Compound, Space group, Method, Remark, Alloy formation enthalpy from the Pm parent compounds WReS2Se2 and WReS2Te2 [meV/atom]
monoclinic WReS2TeSe, Pm, GGA-PBE, doubtful: it includes the strain energy of another functional's geometry, -4.287
monoclinic ordered WReS2Te0.5Se1.5, Pm, vdW-DF, doubtful: it includes the strain energy of another functional's geometry, 2.547